amorphous InGaZnO4 (cooled at 270 K/ps), O atom (bonded to 1 Ga and 2 Zn; to 2 Ga and 2 Zn without the defect; 3.20 Å from the defect) at interstitial H (charge -1; as H on metal; nearest metals Zn at 1.6 Å, Ga at 2.4 Å, Ga at 2.6 Å, Zn at 3.3 Å and Zn at 3.4 Å); HSE06 on r2SCAN geometries (remark: such values missed their lab check; a learned potential made the glass; usually not the lowest form at this charge; includes a lasting rearrangement of the glass); quadrupole coupling C_Q of ¹⁷O -5.25 MHz